Within HSE06@PBE, B2AlN3 in Imm2 is found to have a theoretical lowest direct bandgap of 4.716 eV. CrSi2 in P6_422 (+2.4% uniaxial strain along [0001], other dimensions held) was studied in r²SCAN, where its softest optical mode frequency at q = 0 (negative if unstable) equals 208.0 cm⁻¹.